Calculated properties

With PBE0-D3(BJ), we obtain for gaseous Ga(dmap)3 (dmap: 1-dimethylamino-2-propoxo) a smallest Ga-O interatomic distance, central atom to ligand of 1.813 angstrom, a r_max(Ga–O), central atom to ligand of 1.845 angstrom, a smallest Ga-N interatomic distance, central atom to ligand of 2.201 angstrom, a r_max(Ga–N), central atom to ligand of 3.732 angstrom, an IAO atomic charge at the Ga centre of 1.06 e and a QTAIM charge on the central Ga of 1.92 e.
With PBE0-D3(BJ), we obtain for gaseous Ga(thd)3 (thd: 2,2,6,6-tetramethyl-3,5-heptanedionato) a smallest Ga-O interatomic distance, central atom to ligand of 1.940 angstrom, a r_max(Ga–O), central atom to ligand of 1.965 angstrom, an IAO atomic charge at the Ga centre of 1.17 e and a QTAIM charge on the central Ga of 2.09 e.